Calculated properties

Task: estimate the r2SCAN molecular dynamics result for the recoil ejection of O from the surface of reconstructed clean m-HfO₂(001) surface (individual trajectory of oxygen recoiling perpendicularly outward from 2.13 Å below the slab's highest atom, initial kinetic energy 13.89 eV, 4 O–Hf bonds to the surface, 0 K, 1.06 nm² cell).
Answer: kinetic energy of O along the surface normal at t = 39.92 fs 2.31 eV, kinetic energy of O along the surface normal at t = 50.64 fs 1.45 eV, kinetic energy of O along the surface normal at t = 63.73 fs 0.98 eV and kinetic energy of O along the surface normal at t = 79.03 fs 0.74 eV

Task: estimate the r2SCAN molecular dynamics result for the recoil ejection of O from the surface of adsorbate-free α-MoO₃(010) (individual trajectory of oxygen recoiling perpendicularly outward from 1.95 Å below the slab's highest atom, initial kinetic energy 10.34 eV, 2 O–Mo bonds to the surface, 0 K, 1.29 nm² cell).
Answer: kinetic energy of O along the surface normal at t = 4.88 fs 9.60 eV, kinetic energy of O along the surface normal at t = 10.13 fs 7.41 eV, kinetic energy of O along the surface normal at t = 15.29 fs 4.79 eV, kinetic energy of O along the surface normal at t = 22.89 fs 3.30 eV, kinetic energy of O along the surface normal at t = 32.34 fs 1.93 eV and kinetic energy of O along the surface normal at t = 44.76 fs 1.00 eV